According to r²SCAN, interstitial-site F at the 70° asymmetric boundary joining (10 -6 -4 1) and (8 -6 -2 -9) grain surfaces in Ru (hcp) (site ranked 11 of 79 by stability with a machine-learned interatomic potential (1 = most stable), 0.99 solute atoms/nm²) has a shortest F-Ru distance of 2.11 Å, a Bader charge of the F solute of -0.73 e and a Voronoi volume of the F solute of 12.9 Å³.